DFT results

- AbC AcB-stacked SnSSe on ZrSe2, with SnSSe ordered Se-Sn-S from the bottom, stacking order: bottom → top, anions: uppercase, in-plane lattices: strained to match: r2SCAN+rVV10 (remark: not checked against measurements) perpendicular distance between facing atomic planes of neighbouring layers 3.113 angstrom, out-of-plane potential difference (top minus bottom, in vacuum) -229.4 mV, in-plane rigid-layer mode frequency 16.3 cm^-1, layer-breathing mode (LBM) frequency for rigid layers 30.6 cm^-1, net electron gain of the top layer from the bottom layer -0.95 ×10¹² cm⁻²
- AbC AcB-stacked HfSSe on SnS2, with HfSSe ordered Se-Hf-S from the bottom, stacking order: bottom → top, anions: uppercase, in-plane lattices: strained to match: rev-vdW-DF2 (remark: not checked against measurements; sensitive to the choice of valence shells) perpendicular distance between facing atomic planes of neighbouring layers 3.059 angstrom